Simulation summary

Ge2SiN4 (P21/m), (101) surface; r2SCAN; E_surf: 1.65 J/m^2
rhombohedral Sc3Ti4MoN8(01-12) slab (R-3m, #166); r2SCAN; E_surf: 1.39 J/m^2
hexagonal YZrRe3Ir(10-13) slab (P63mc, #186); r2SCAN; E_surf: 2.60 J/m^2
tetragonal Zn4SnP2S3(001) slab (I-4m2, #119); r2SCAN; E_surf: 0.74 J/m^2
orthorhombic NiPd4Al(010) slab (Cmmm, #65); r2SCAN; E_surf: 1.58 J/m^2
cubic AgAsO3(331) slab (Fd-3m, #227); r2SCAN; E_surf: 0.80 J/m^2
trigonal YF3(10-10) slab (P-3c1, #165); r2SCAN; E_surf: 0.80 J/m^2
cubic PbZrO3 (Pm-3m), (100) surface; r2SCAN (remark: perhaps lowered by a distortion); E_surf: 1.00 J/m^2
tetragonal Zn2NF(101) slab (I-42d, #122); r2SCAN+rVV10; E_surf: 0.96 J/m^2
monoclinic ordered OsGe0.5Si0.5(011) slab (P21, #4); r2SCAN (remark: may be polar); E_surf: 2.07 J/m^2
hexagonal Cs2Sc6Te9(0001) slab (P-62m, #189); r2SCAN+rVV10; E_surf: 0.30 J/m^2
hexagonal Nb2SiC(10-12) slab (P63/mmc, #194); r2SCAN; E_surf: 2.40 J/m^2
tetragonal Ta4Rh13Pt3(001) slab (P4/mmm, #123); r2SCAN; E_surf: 2.03 J/m^2
tetragonal Tl3In2AlSe6(100) slab (I4/mcm, #140); r2SCAN+rVV10; E_surf: 0.33 J/m^2
rhombohedral Ta2C(10-14) slab (R-3m, #166); r2SCAN; E_surf: 2.88 J/m^2
orthorhombic GdTi4C2O4(011) slab (Cmcm, #63); r2SCAN; E_surf: 1.85 J/m^2